compound & symmetry & functional & result \\
\hline
RaNi$_{4}$O$_{8}$ & R-3m & r²SCAN+U & average Bader volume of Ra 32.1 Å^3; average Bader volume of Ni 7.2 Å^3; average Bader volume of O 13.1 Å^3 \\
PtCuZn3Sn2 & P63/mmc & r²SCAN & average Bader volume of Pt 23.4 Å^3; average Bader volume of Cu 14.4 Å^3; average Bader volume of Zn 14.6 Å^3; average Bader volume of Sn 20.7 Å^3 \\